Task: estimate the ωB97X-D3(BJ) result for the gas-phase ligand exchange SiH3I + AlH3 → SiH4 + AlH2I.
Answer: ΔSr(T = 298 K, P = 1 bar) -0.7 J/(mol K) and zero-point energy difference (products minus reactants) 3.4 kJ mol⁻¹

Q: What does ωB97X-D3(BJ) give for an intermediate of the gas-phase ligand exchange Pt(CH3)3Cp + AlCl3 → Pt(CH3)3Cl + AlCpCl2 (S = 0, new bonds formed and old bonds not yet broken)?
A: The separation of the aluminum and carbon atoms between which the reaction forms a bond is 2.00 Å and the Mayer bond order of the Al–C bond formed in the reaction is 1.07.

Q: What does r²SCAN on r²SCAN+rVV10 geometries give for a Hf atom (in a molecule with no bond to the surface; bonded to 3 N and 5 C) of intact adsorbed HfCp(NMe2)3 on H/Ru(0001) (1 ML, fcc hollow) (0.99 nm⁻² coverage) (remark: at best metastable, as a reacted form is lower; a charge-transfer final state, so the main line may lie higher)?
A: The final-state Bader charge of Hf, including the core-hole charge is 2.21 e and the adsorbate Bader electron gain in the core-hole state (overstates charge transfer) is 0.44.

Q: What does ωB97M-V//PBE0-D3(BJ) give for the gas-phase reaction CH3CH2N(CH3)CH3 → CH3CH2NCH3 + CH3 (remark: not checked against measurements)?
A: The ΔrH(298 K) is 322.8 kJ mol⁻¹.

Task: estimate the PBEsol on HSE06 geometries result for the C_O-Ga_Al associate in α-Al2O3 (charge +3, spin 1/2, about C1 symmetry, nucleus: Ga with 5 O at 1.91 to 2.05 Å and 1 C at 2.12 Å, part of the defect, 2.12 Å from the atom with the most spin) (remark: the isotropic part lacks core polarization).
Answer: Fermi contact term for ⁶⁹Ga 142 MHz and ⁶⁹Ga anisotropic hyperfine parameter b (A∥ = a + 2b) 18.5 MHz

Q: What does HSE06 hybrid DFT give for Si_i diffusion in cubic Y2O3 (path: the lowest for long-range travel, charge 0) (remark: a rival form or path lies close; not checked against measurements)?
A: The ΔP_min, lowest principal value of the transition-state elastic dipole tensor less the orientational average of the ground-state one (P > 0 for expansion) is -4.5 eV, the second-largest eigenvalue of the migration dipole tensor P_sad − ⟨Pgs⟩, ground state averaged over its orientations, positive sign for dilation is 2.4 eV and the largest principal value of the saddle-point elastic dipole tensor relative to the orientationally averaged ground-state dipole tensor (positive for lattice expansion) is 5.9 eV.

Q: What does RPBE ΔSCF on r²SCAN+rVV10 geometries give for a Si atom (bonded to H, and to 3 W of the surface) of intact adsorbed SiH4 on W(110) (clean surface) (0.88 nm⁻² coverage) (remark: not checked against measurements; partly dissociated, with a bond stretched by over 18%; at best metastable, as a reacted form is lower)?
A: The Si 2p3/2 BE shift from Si with 4 bonded H neighbors in SiH4 vapor (WF of the adsorbate-free surface added) is -2.21 eV.

Task: estimate the PBE0-D3(BJ) result for the gas-phase reaction InMe2(NiPr2) → InHMe2 + iPrN=CMe2 (remark: not checked against measurements).
Answer: Δ‡S (one step, 298 K, 1 bar) -8 J/(mol K)